First-principles data

Q: What does hybrid DFT (HSE06) give for a single vacancy (V_Si) in diamond cubic elemental silicon (Fd-3m) (global-minimum configuration found for each charge state)?
A: The double donor level (2+/+) above Ev is 0.09 eV, the pressure derivative of the (+2/+1) level position above the valence-band maximum is -38 meV/GPa and the rate of change with pressure of EC − ET for the (+2/+1) level is 20 meV/GPa.

Task: estimate the hybrid DFT (HSE06) result for the zinc interstitial (Zn_i) in zinc-blende aluminum monophosphide (remark: a lower state may be missing; may be too deep; a charge may not be stable; a less sure level; this method missed its lab check).
Answer: double donor level (2+/+) above Ev 1.69 eV, double donor level (2+/+) below Ec 0.60 eV, donor level (+/0) above Ev 1.84 eV and donor level (+/0) below Ec 0.44 eV

Q: What does DD-RSH-CAM give for Mg on Al's site in ScAl7N8 (Cm) (an ordered alloy, on the 2a site with 4 N neighbours at a mean 1.91 Å) (remark: a lower state may be missing; this method missed its lab check)?
A: The acceptor level (0/-) above Ev is 1.35 eV and the acceptor level (0/-) below Ec is 4.66 eV.

Q: What does HISS give for Ge on N's site in wurtzite AlN (P63mc) (net spin 2 μB at charge +1 and 1 μB at charge 0) (remark: this method missed its lab check)?
A: The donor level (+/0) above Ev is 2.74 eV and the donor level (+/0) below Ec is 3.88 eV.

Task: estimate the r2SCAN+rVV10 with HSE06 band edges result for the palladium interstitial (Pd_i) in hexagonal boron nitride (remark: a lower state may be missing; less sure for a partly filled d or f shell; the host's gap may be too narrow).
Answer: donor level (+/0) above Ev 1.53 eV, donor level (+/0) below Ec 3.98 eV, transition level (0/2-) above Ev 5.03 eV and transition level (0/2-) below Ec 0.49 eV

Task: estimate the r2SCAN with HSE06 band edges result for interstitial Ru in Pb2ZrTiO6 (R3m) (remark: a lower state may be missing; less sure for a partly filled d or f shell; the host's gap is unsure).
Answer: transition level (4+/2+) above Ev 1.33 eV, transition level (4+/2+) below Ec 2.55 eV, double donor level (2+/+) above Ev 2.16 eV, double donor level (2+/+) below Ec 1.71 eV, donor level (+/0) above Ev 2.59 eV and donor level (+/0) below Ec 1.29 eV

Q: What does hybrid DFT (HSE06) give for an adatom of Al on free-standing monolayer 1T-HfS2 (remark: such values missed their lab check)?
A: The double donor level (2+/+) above Ev is 0.81 eV, the double donor level (2+/+) below Ec is 1.37 eV and the ε(+2/+1) vs. vacuum is -6.25 eV.

Task: estimate the DD-RSH-CAM result for tungsten at the arsenic position (W_As) in alpha-diarsenic tritelluride (C2/m) (at the 4i position with 6 Te nearest neighbours at 2.87 Å on average) (remark: spin-orbit coupling matters here, and is left out; less sure for a partly filled d or f shell; a charge may not be stable; this method missed its lab check).
Answer: transition level (3+/+) above Ev 0.00 eV and transition level (3+/+) below Ec 0.60 eV